Simulation summary

trigonal EuO2H2 (space group P-3m1) by DFT (r2SCAN) -> calculated bandgap 0.0 eV